DFT results

the gas-phase dissociative ionization e⁻ + AlH2Et → AlHEt⁺ + H + 2 e⁻ was studied in CCSD(T)//ωB97X-D3(BJ) (remark: not checked against measurements), where its minimum energy thermochemically required for the reaction at 0 K equals 10.12 eV.
Within B2GP-PLYP-D3(BJ)//ωB97X-D3(BJ), the formation of neutral H and a weakly bound [AlH2(thf)]⁻ fragment cluster by DEA to AlH3(thf) in the gas phase (thf: tetrahydrofuran) (remark: not checked against measurements) is found to have a minimum energy thermochemically required for the reaction at 0 K of 3.39 eV.